First-principles data

## amorphous Ga-Zn mixed oxide with a molar Ga-to-Zn ratio of 5:1, O atom (bonded to 3 Ga at 1.81 to 2.23 Å), defect-free, melt-quenched sample 6
HSE06 on r²SCAN geometries results
remark: such values missed their lab check; a learned potential made the glass
quadrupole coupling C_Q of ¹⁷O: 5.48 MHz

## the reaction Al(CH3CH(CH2)CH3)3* + RuCl4* → Al(CH3CH(CH2)CH3)3Cl* + RuCl3* on Al-terminated RuAl(100)
rev-vdW-DF2 results
remark: this method missed its lab check; a lower minimum lies just before the saddle; further bonds break past the saddle
activation barrier from the separately adsorbed reactants: 0.44 eV

## free-standing (100) slab of polar orthorhombic (Pca21) HfO₂ with 6 cation layers, bulk P along [001], NH-substituted surfaces (2 O replaced per 25 Å² on each)
r²SCAN+rVV10 results
remark: not checked against measurements; the bare film is only metastable; sensitive to the arrangement of H
change in ionisation energy from the bare film (from the bulk band edge, mean of both faces): -2.13 eV

## amorphous In-Ga oxide (In:Ga = 2:1), Ga atom (bonded to 5 O at 1.87 to 2.04 Å), defect-free, quenched sample 5
HSE06 on r²SCAN geometries results
remark: such values missed their lab check; a learned potential made the glass
quadrupole coupling C_Q of ⁷¹Ga: 17.0 MHz